Computed values

## amorphous HfO2 with 6.7 OH/nm², HfCl4 adsorbed on a full inhibitor layer of phenylphosphonic acid (bound by PhPO3H2 + OH* → PC6H5O3* + H* + H2O; 3.3 per nm²), less one molecule per cell,, cell footprint 1.19 nm²
rev-vdW-DF2//r²SCAN+rVV10 results
remark: not checked against measurements; includes a rearrangement of the surface; one patch of a glass that a learned potential made
molecular adsorption energy (negative if bound): -1.30 eV

## amorphous SiO2 with 4.1 OH per nm², bis(N,N'-diisopropylacetamidinato)manganese adsorbed, 1.45 nm² cell
HSE06-D3(BJ)//r²SCAN+rVV10 results
remark: not checked against measurements; one patch of a glass that a learned potential made; the slab has a lower form
molecular adsorption energy (negative if bound): -1.90 eV

## W (110), bare, dicarbonyl(methylcyclopentadienyl)(nitrosyl)molybdenum adsorbed on a full inhibitor layer of aniline (bound by aniline → C6H6N* + ½ H2; 2.7 per nm²), cell footprint 1.48 nm²
r²SCAN+rVV10 results
remark: not checked against measurements
molecular adsorption energy (negative if bound): -0.89 eV

## clean (100)-oriented TiN surface, dicarbonyl(cyclopentadienyl)(ethyl)ruthenium adsorbed on a full inhibitor layer of acetylacetone (enol) (bound by Hacac → C5H7O2* + ½ H2; 3.4 per nm²), less one molecule per cell,, cell footprint 1.78 nm²
r²SCAN+rVV10 results
remark: not checked against measurements; its electronic state is in doubt
molecular adsorption energy (negative if bound): -0.50 eV

## Ru (0001), bare, tricarbonyl(trimethylenemethane)ruthenium adsorbed on a full inhibitor layer of phenylphosphonic acid (bound by PhPO3H2 → PC6H6O3* + ½ H2; 1.9 per nm²), less one molecule per cell,, cell footprint 1.57 nm²
r²SCAN+rVV10 results
remark: not checked against measurements
molecular adsorption energy (negative if bound): -3.95 eV

## Cu (111), bare, tetrakis(dimethylamido)hafnium adsorbed on a full inhibitor layer of butyltrihydroxysilane (bound by Si(nBu)(OH)3 → SiC4H11O3* + ½ H2; 5.4 per nm²), less one molecule per cell,, cell footprint 1.48 nm²
optB88-vdW//r²SCAN+rVV10 results
remark: not checked against measurements; the reference layer relaxed to a lower form
molecular adsorption energy (negative if bound): -0.80 eV